Simulation summary

low-density amorphous structure of InGaZnO<sub>4</sub> at 5.24 grams per cubic centimetre, Zn atom (bonded to 4 O at 1.88 to 2.05 Å), quenched, defect-free, sample ID 2 by r2SCAN (remark: such values missed their lab check; a learned potential made the glass) -> electric quadrupole interaction constant C_Q(⁶⁷Zn) -26.8 MHz, asymmetry parameter η of the electric field gradient tensor 0.18